Computed values

compound & symmetry & case & theory & energy relative to the unstrained cell [meV/atom] & mean in-plane stress, positive in tension [GPa] \\
\hline
MoS₂Se₂W & #156 & -1% (0001) biaxial strain & GFN1-xTB (tight binding) & 2.216 & -1.989 \\